Simulation summary

DFT (r2SCAN) predicts that the ditantalum silicide(112) surface (#140) has a surface formation energy of 2.66 J/m².
DFT (r2SCAN) predicts that the ordered Mg0.125Zn0.875O(10-10) surface (#156) has a surface formation energy of 1.14 J/m².